Calculated properties

Calculations on the (011) surface of Ti5NbN4 (Pmmm) with r²SCAN yield a work function Φ of 3.4 eV.
Calculations on Zn₇CoSe₈ (zinc cobalt selenide) (F4̄3m) with r²SCAN yield a net magnetic moment μ of 0.0 Bohr magnetons per atom.
Calculations on Pr₂PdO₄ (praseodymium palladium oxide) (I4/mmm) with r²SCAN yield a volume per atom of 15 Å3/atom.
With r²SCAN, we obtain for the (0 1 0) surface of ScGe (scandium germanide) (Cmcm) an adsorption energy of intact H₂ (r²SCAN) of -0.22 eV.
Calculations on the PbTi₈Ge₁₅O₄₈(1 1̄ 0) surface (P1) with r²SCAN yield a surface energy of 0.7 J/m².
With r²SCAN, we obtain for Y₄Pt₉Al₂₄ intermetallic (C2/m) a volume per atom of 17 Å3/atom.
Calculations on the Zr₆CN(101̄0) surface (P3̄1c) with r²SCAN yield a surface energy of 2.0 J/m².
With r2SCAN+U ΔSCF, scaled to measurement, we obtain for Cs₂NaYBr₆ (cesium sodium yttrium bromide) (R3̄m) an estimated energy of the first Ce³⁺ 4f–5d absorption band of 3.32 eV.
With HSE06, we obtain for HfGe₄O₁₀ (C2/m) a calculated smallest direct band-gap energy E_g,dir of 5.73 eV.
With r²SCAN, we obtain for a neutral Nb vacancy (V_Nb) in ZrNb₄Si₂Sb (I4/mcm) (Nb-rich chemical potentials) a formation energy E_f of 2.5 eV.
With HSE06, we obtain for LiSr₂Mg₂ScN₄ (P2₁/m) a calculated band gap of 3.1 eV.
With the study of doping limits (r2SCAN, against HSE06's band edges), we obtain for SrHgO₂ (strontium mercury oxide) (R3̄m) an n-type doping limit (E_CBM − E_F) of 0.17 eV.